First-principles data

When CuNa<sub>3</sub>F<sub>7</sub> in Cm is calculated with r²SCAN, the avg. Bader charge (Na) is 0.91 e, the avg. Bader charge (Cu) is 1.76 e and the avg. Bader charge (F) is -0.64 e.
We ran r²SCAN on Sr3Al2Ge2 in Immm and found that its avg. Bader charge (Sr) is 1.33 e, its avg. Bader charge (Al) is 0.31 e and its avg. Bader charge (Ge) is -2.30 e.